Computed values

Within r²SCAN, Li₇BiSe₂ (space group Ibam) is found to have a magnetic moment of 0.00 μ_B/atom.